Calculated properties

ωB97M-V/SMD//B3LYP-D4 with no outer waters predicts that [WOCl2(OH)(H2O)2] in aqueous solution (distorted octahedral, S = 1/2) has a lowest Wiberg bond order from W to Cl of 0.61, a highest Wiberg bond order from W to Cl of 0.72, a Wiberg bond order from W to oxo of 1.88, a Wiberg bond order from W to hydroxide of 0.76, a lowest Wiberg bond order from W to water of 0.21 and a highest Wiberg bond order from W to water of 0.35.